Computed values

With r2SCAN+SOC, we obtain for a Cl-on-S substitution (site 3 of 5) in monoclinic Ta<sub>2</sub>Mo<sub>2</sub>S<sub>5</sub>Te<sub>3</sub> [Cm, monoclinic] (site fraction 1/10) (remark: doubtful) a density of states N(E) averaged over approximately E<sub>F</sub> ± 0.4 eV of 0.339 states/eV per atom. With PBE0@PBE, we obtain for the tetragonal Mg<sub>2</sub>SO (110) surface [P4/mmm, tetragonal] (19.4 Å thin film) a theoretical min. direct gap of 5.100 eV. Calculations on L10 PdPt with optB86b-vdW (remark: doubtful) yield a density of states N(E) averaged over approximately E<sub>F</sub> ± 0.4 eV of 1.552 states/eV per atom. With DFT-LDA, we obtain for a P-on-Se substitution (site 2 of 3) in rhombohedral Mg<sub>2</sub>Hg<sub>2</sub>TeSe<sub>3</sub> [R3m, rhombohedral] (site fraction 1/12) (remark: doubtful: it includes the strain energy of another functional's geometry) an energy of substitution of 1.68 eV. With r2SCAN+rVV10, we obtain for a free-standing 2D crystal of monoclinic Mo<sub>3</sub>S<sub>4</sub>SeTe [Cm, monoclinic] (number of layers: 2) (remark: doubtful) an electron affinity of 3.89 eV. Calculations on neutral interstitial Cu in trigonal HfSSe [P3m1, trigonal] (27 atoms per supercell, pure elements as reference) with DFT (PBE) (remark: doubtful: it includes the strain energy of another functional's geometry) yield an E<sub>f</sub> of 0.72 eV. Calculations on tetragonal lithium gallium ditelluride (LiGaTe<sub>2</sub>) [P-4m2, tetragonal] with DFT (PBEsol) yield a length of lattice vector a of 4.236 Å, a lattice parameter c of 6.480 Å, a crystallographic density D<sub>x</sub> of 4.738 g cm⁻³, a mean NN distance of 2.653 Å and a mean Te–neighbor distance (4 nearest neighbors) of 2.667 Å. Calculations on rhombohedral elemental phosphorus with rev-vdW-DF2 yield a density of states N(E) averaged over approximately E<sub>F</sub> ± 0.4 eV of 0.195 states/eV per atom and an isotropic Poisson ratio (VRH) of 0.167. Measurements on P (white, I-43m) find a Poisson's ratio of 0.335. With DFT (r2SCAN), we obtain for the (001) face of geversite (platinum diantimonide) (6.5 Å thin film) a theoretical min. direct gap of 0.352 eV. When bulk PtSb2 (Pa-3) is measured, the smallest direct gap is 0.4 eV. With revPBE, we obtain for the tetragonal La<sub>2</sub>Sb (100) surface [I4/mmm, tetragonal] (7.0 Å thin film) a density of states N(E) averaged over approximately E<sub>F</sub> ± 0.2 eV of 1.522 states/eV per atom. Calculations on the (110) face of orthorhombic chromium tetraboride (CrB<sub>4</sub>) [Immm, orthorhombic] (9.7 Å thin film) with MACE-MPA-0 (machine-learned potential) yield a surface energy γ of 2.39 J/m^2. Calculations on a neutral Si vacancy (site 8 of 9) in monoclinic ordered Ge<sub>0.1</sub>Si<sub>0.9</sub> [Cm, monoclinic] (Ge-rich limit, 30-atom supercell) with AM05 (remark: doubtful: it includes the strain energy of another functional's geometry) yield an E<sub>f</sub> of 3.66 eV.